{"compound": "ilmenite-type ZnTiO3", "space_group": "R-3", "system": "-1.2% biaxial strain in the (0001) plane", "method": "DFT (PBEsol)", "lowest zone-center optical phonon frequency (negative if imaginary) [1/cm]": 139.4, "mean high-frequency relative permittivity": 5.883, "long-wavelength refractive index n_∞ averaged over polarisation directions": 2.425, "linear birefringence (e-ray index minus o-ray index)": -0.212}
{"compound": "Hf3GeC", "space_group": "Cmcm, no. 63", "method": "hybrid DFT (HSE06)", "N(E) within ~0.2 eV of E_F [states/eV per atom]": 0.371}
{"compound": "rock-salt ScSe", "space_group": "Fm-3m", "system": "-2% biaxial strain in the (001) plane", "method": "hybrid DFT (HSE06)", "lowest zone-center optical phonon frequency (negative if imaginary) [1/cm]": 233.8}
{"compound": "W6PtAg", "space_group": "Pm-3, no. 200", "method": "DFT (r2SCAN)", "cell volume per atom [Å^3/atom]": 15.8}
{"compound": "Ba2AuP", "space_group": "R-3m, no. 166", "method": "RPA@r2SCAN", "total-energy difference E − E_Fm-3m [meV atom⁻¹]": 12.51}
{"compound": "Mn3Fe", "space_group": "Pm-3m, no. 221", "method": "DFT-LDA", "E_form [eV per atom]": -0.04}
{"compound": "Hf2ZrTaTi8", "space_group": "C2/m, no. 12", "method": "AM05", "N(E) within ~0.4 eV of E_F [states/eV per atom]": 1.196}
{"compound": "CsZn4P2As", "space_group": "P4/mmm, no. 123", "method": "MACE-MPA-0+D3(BJ) (machine-learned potential)", "remark": "without LO-TO splitting", "ω_max(Γ) [1/cm]": 293}